When the point defect Zn$_{\mathrm{i}}$ in Si-I (charge +1, spin 1/2, about Td symmetry, nucleus: Si with 4 Si at 2.36 to 2.42 Å and 1 Zn at 2.76 Å, 2.76 Å from the atom with the most spin, mean of 6 alike) is calculated with HSE06 (remark: probably depends on the cell's size), the Voronoi spin population of the atom is 0.016 electrons, the s-projected spin magnetization within the atom's PAW sphere is 0.003 electrons, the p contribution to the site's PAW-sphere spin magnetisation is 0.001 electrons and the N$_{d}$↑ − N$_{d}$↓ in the atom's PAW sphere is 0.002 electrons.

We ran PBE0-D3(BJ)//ωB97X-D3(BJ) on the gas-phase ion-pair formation e⁻ + ScMe → Sc⁺ + CH3⁻ + e⁻ (remark: not checked against measurements) and found that its minimum energy thermochemically required for the reaction at 0 K is 8.76 eV.

When Co at the Cu/TaN coincidence phase boundary, (111) plane of Cu against the N-terminated (0001) plane of WC-type TaN (one impurity atom per 0.66 nm², near-coincidence match of 4:3 surface cells, in-plane rotation 30°, misfit accommodated by straining TaN -0.6% and -0.6%) is calculated with r2SCAN (remark: this method missed its lab check; an idealized interface, with no sites tried inside the TaN; the fracture surfaces are metastable), the solute-induced change in the work of separation per solute atom in the Rice-Wang model, solute on the TaN side after fracture (negative = embrittling) is -0.32 eV and the change in work of separation per unit area, solute on the TaN fracture surface is -0.08 J m⁻².

When a layer of atomic O on the Al-terminated Al3Ta(110) surface (10.0 O atoms per nm²) is calculated with rev-vdW-DF2 (remark: this method missed its lab check on pure metals; metastable, as a structure with one of the layer's atoms under the surface lies lower), the mean adsorption energy per O atom (O taken from gaseous H2O minus H2, negative if exothermic) is -1.60 eV.

We ran RPBE ΔSCF on r2SCAN+rVV10 geometries on a Si atom (in SiH; bonded to H, and to 3 Ir of the surface) of reacted SiH4 (split into SiH (on Ir) and 3 × H (on Ir)) on bare Ir(111) (coverage 0.98 per nm²) (remark: not checked against measurements; other products may be lower) and found that its ΔE$_{B}$(Si 2p3/2) relative to Si bound to 4 H in SiH$_{4}$(g), with the adsorbate-free work function φ added to the Fermi-referenced E$_{B}$ is -1.87 eV.

We ran r2SCAN+rVV10 on ZrCl4 adsorbed on bare rutile TiO2(110) (coverage 0.87 per nm², intact) (remark: at best metastable, as a reacted form is lower in r2SCAN+rVV10) and found that its surface distortion energy is 2.46 eV, its energy cost of distorting the adsorbate from its free geometry to its adsorbed geometry is 3.21 eV, its interaction term of the adsorption energy, with adsorbate and surface in their deformed geometries is -7.94 eV, its nonlocal dispersion contribution to the adsorption energy is -0.65 eV, its ΔZPE of adsorption is 0.04 eV and its maximum adsorbate vibrational wavenumber (harmonic approximation) is 388 cm-1.

When a hydroxyl's O at interstitial H (charge +1) in low-density a-InGaZnO$_{4}$ model with ρ = 5.24 g·cm⁻³ is calculated with r2SCAN (remark: such values missed their lab check; a learned potential made the glass; some sites aren't minima in HSE06; some sites include a lasting rearrangement of the glass), the mean abs(C_Q) of ¹⁷O bonded to 2 In and 1 Zn (6 sites) is 5.71 MHz, the mean abs(C_Q) of ¹⁷O bonded to 1 In and 1 Ga (3 sites) is 6.52 MHz, the size of the quadrupole coupling C_Q of ¹⁷O (mean over the 3 sites where it's bonded to 1 In, 1 Ga and 1 Zn) is 5.82 MHz and the mean abs(C_Q) of ¹⁷O bonded to 1 In and 2 Zn (3 sites) is 6.24 MHz.

When the reaction Sr(CH3)2* → Sr vacancy + Sr(CH3)2(g) at a top Sr atom (originally bonded to 7 F) on SrF$_{2}$ (111) (cell area 1.29 nm²) is calculated with rev-vdW-DF2//r2SCAN+rVV10 (remark: not checked against measurements), the desorption energy (E$_{des}$) of the etch product is 5.39 eV.

We ran ωB97M-V//r2SCAN+rVV10 with a CCSD(T) cluster correction on the reaction S-H* + SiMe3(NMe2) → S-SiMe3* + HNMe2 (first ligand exchange) on Ge(100)-(2×1) with one SH and one H per dimer, all SH on the same side of the dimer row (surface supercell of 1.28 nm²) (remark: r2SCAN+rVV10 missed its lab check on barriers; a barrierless path may exist; a lower path may exist; the saddle covers only part of the step) and found that its activation energy referenced to an intermediate is 0.66 eV, its apparent activation energy (TS relative to the separated reactants) is 0.00 eV, its reverse barrier height with respect to the products in their adsorbed state is 0.84 eV and its overall activation energy, largest rise from any state to a later one, with desorption included is 0.66 eV.

When the bond-breaking step that turns adsorbed CoH(PF$_{3}$)$_{3}$ into adsorbed Co(PF$_{3}$)$_{3}$ plus hydrogen adatom on Co/Si-terminated CoSi(100) is calculated with optB88-vdW//rev-vdW-DF2 (remark: the same calculation in rev-vdW-DF2 missed its lab check), the activation barrier relative to the adsorbed reactant is 0.25 eV.

We ran r2SCAN on HSE06 geometries on a nearest-neighbor Mg$_{\mathrm{In}}$–V$_{\mathrm{In}}$ pair in bixbyite In$_{2}$O$_{3}$ [Ia-3] (charge 0, spin 1, on the In site with 6 O at a mean 2.18 Å and the In site with 6 O at a mean 2.19 Å, about C1 symmetry, nucleus: O with 3 In at 2.06 to 2.15 Å, 3.61 Å from the atom with the most spin) and found that its nuclear quadrupole coupling constant of ¹⁷O is 5.19 MHz and its Voronoi spin population of the atom is 0.050 electrons.

We ran r2SCAN+rVV10//rev-vdW-DF2 on CCHCHCHCCHCHC* → CHCHCHC* + CCHCHC* on Rh(111) (remark: not checked against measurements; the slab's lower magnetic state isn't used) and found that its reaction energy with each species adsorbed separately is 0.20 eV.

When an ordered alloy with Ge on 1 of 8 Ga sites in GaAs [F-43m] (neutral Ga7GeAs8 cell of symmetry F-43m) is calculated with r2SCAN, the mean lattice parameter ⟨a⟩ (host-cell basis) is 5.705 Å and the volume change per Ge atom relative to the pure host is 6.9 Å3.

We ran HSE06 on r2SCAN+rVV10 geometries on P42/nmc tetragonal Hf$_{0.5}$Zr$_{0.5}$O$_{2}$, Be on 6.25% of cation sites, compensating O vacancies on 3.12% of O sites (fully relaxed Hf$_{15}$Zr$_{15}$Be$_{2}$O$_{62}$ supercell, one special quasi-random structure) (remark: the same calculation in r2SCAN+rVV10 missed its lab check) and found that its energy relative to the polar o-phase (Pca2_1) is -4.8 meV per formula unit.

When an Al atom (bonded to 4 O at 1.77 to 1.89 Å; 1.3 Å from the defect's centre; 2.1 Å into the amorphous Al2O3 from the interface) at an O vacancy with added 2 H (charge +2; 1.4 Å into the amorphous Al2O3 from the interface) in a stack of amorphous Al$_{2}$O$_{3}$ film on amorphous InGaZn$_{4}$O$_{7}$ is calculated with PBEsol ΔSCF on HSE06 geometries (remark: atoms' shifts narrowly missed their lab check; one small model of the interface; includes a wider rearrangement of the stack; the frozen core made Al's shifts 12% off in test molecules), the ΔBE(Al 2p) vs. the interior mean of defect-free amorphous Al$_{2}$O$_{3}$ is 1.00 eV, the ΔE$_{init}$(Al 2p) relative to the mean binding energy inside defect-free a-Al$_{2}$O$_{3}$ is 1.11 eV and the screening contribution to the Al 2p binding-energy shift with respect to the average inside the a-Al$_{2}$O$_{3}$ without the defect is -0.11 eV.

We ran transition-state theory on optB88-vdW//r2SCAN+rVV10 on H2 adsorbed on Cu2O(100) with 5.6 bridging OH per nm² (a model of copper's native oxide), carrying the product of Mo(CO)6 → Mo(CO)5* + CO (supercell area of 1.43 nm²) (remark: not checked against measurements) and found that its Arrhenius activation energy of molecular desorption at 250 °C is 0.01 eV, its base-10 logarithm of the rate constant for desorption of the intact molecule in s⁻¹ at 150 °C is 11.9, its base-10 logarithm of the rate constant for desorption of the intact molecule in s⁻¹ at 250 °C is 11.9, its base-10 logarithm of the rate constant for desorption of the intact molecule in s⁻¹ at 350 °C is 11.9 and its base-10 logarithm of the rate constant for desorption of the intact molecule in s⁻¹ at 450 °C is 11.9.

When a Cl atom (in AlCl; bonded to Al) of the adsorbed product of the step O-H* + O-AlMeCl* → (O)2AlCl* + CH4 (earlier: AlMe2Cl monomer binds at O-H and loses Me as CH4) on amorphous SiO2 with 4.1 OH per nm² (coverage 0.69 per nm²) is calculated with PBEsol ΔSCF on r2SCAN+rVV10 geometries (remark: its lab check passed, but had no case like this; one small patch, and a learned potential made the glass; the surface is metastable, as it has a lower form; the product may have lower forms), the Cl 2p3/2 core-level binding energy (CLBE, from the surface's pre-adsorption vacuum level, aligned to one measured peak) is 204.94 eV.

We ran r2SCAN+rVV10 on initially bare monoclinic HfO2(-111), after adsorbing 5.3 HBr per nm² (1.31 nm² cell) (remark: a rebuilt layer, which a real surface needn't reach) and found that its mean Bader charge before modification of surface O bonded to 1 H of the added atoms is -1.31 e, its Q$_{Bader}$ (mean, after modification) of surface O bonded to 1 added H is -1.33 e, its average initial length of the O–Hf back bonds left unbroken by the modification, for surface O atoms that bond to 1 added H is 2.080 Å and its mean O–Hf back-bond length after modification, intact back bonds of surface O bonded to 1 added H is 2.211 Å.

When aqueous Ge-O scission with HF as the etching species (Ge(OH)$_{2}$F-OGe(OH)$_{3}$ cluster for GeO$_{2}$) (3 extra explicit H2O, [etchant] = 1 M, associative pathway) is calculated with B3LYP-D4/C-PCM (remark: this method missed its lab check), the G(top) − G(bottom) at 25 °C for the two points that set the ωB97M-V barrier is 21.0 kJ mol⁻¹.

We ran PBEsol on a freestanding (100) thin film (t = 2.94 nm) of Pt [Fm-3m] (decomposed using atomic-sphere projections, conduction along [011] at 300 K, film of 15 atomic planes) and found that its G$_{layer}$/G$_{total}$ (ballistic, layer 1 from the top) is 6.3 %, its G$_{layer}$/G$_{total}$ (ballistic, layer 2 from the top) is 6.8 %, its G$_{layer}$/G$_{total}$ (ballistic, layer 3 from the top) is 7.0 %, its G$_{layer}$/G$_{total}$ (ballistic, layer 4 from the top) is 6.5 %, its G$_{layer}$/G$_{total}$ (ballistic, layer 5 from the top) is 6.6 % and its G$_{layer}$/G$_{total}$ (ballistic, layer 6 from the top) is 6.7 %.

When the aqueous reaction NH2OH + GeH2(GeH3)2 → GeH(GeH3)2(ONH2) + H2 (undissociated molecules at 1 mol/L in pure water, no explicit solvent) is calculated with r2SCAN-D4/SMD//B3LYP-D4 (remark: checked against only a few measurements), the ΔG at 25 °C is 3.6 kJ mol⁻¹.

We ran transition-state theory on ωB97M-V//r2SCAN+rVV10 on the reaction N-H* + SiH3(nBu) → N-SiH2(nBu)* + H2 (SiH3(nBu) = butylsilane) on non-crystalline Si$_{3}$N$_{4}$ with 4.3 surface NH$_{2}$ and 4.3 surface NH per square nanometer (1.16 nm² periodic slab, gas held at 10 Pa) (remark: r2SCAN+rVV10 missed its lab check on sticking probabilities; its edge-sharing tetrahedra may be unusually reactive; one patch of a glass that a learned potential made; the slab has a lower form) and found that its log₁₀ of the net reaction rate per surface site (s⁻¹) at 150 °C, side reactions ignored is -12.2, its log₁₀ of the net reaction rate per surface site (s⁻¹) at 250 °C, side reactions ignored is -10.2, its log₁₀ of the net reaction rate per surface site (s⁻¹) at 350 °C, side reactions ignored is -8.8 and its log₁₀ of the net reaction rate per surface site (s⁻¹) at 450 °C, side reactions ignored is -7.8.

We ran ωB97M-V//ωB97X-D3(BJ) on gaseous MoBr (name: molybdenum monobromide) and found that its positive-ion energy change on relaxing from the neutral's geometry is -0.04 eV and its change in anion energy upon geometry optimization from the neutral structure is -0.18 eV.

When the reaction Pt(PF3)4(g) + SiH3CH3(g) → PtSi(s) + 4 PF3(g) + H2(g) + CH4(g) is calculated with CCSD(T) with measured sublimation enthalpies and rev-vdW-DF2's formation energy of the solid, the heat of reaction at 298 K (ΔH) is -0.09 eV.